First-principles data

InTa3Se6 [P6_3/mcm]
functional: r²SCAN+rVV10
ε2^inter(0.5 eV): 5.6
ε2^inter(0.75 eV): 1.3
ε2^inter(1 eV): 0.64
ε2^inter(1.25 eV): 0.44
ε2^inter(1.5 eV): 0.40
ε2^inter(2 eV): 3.6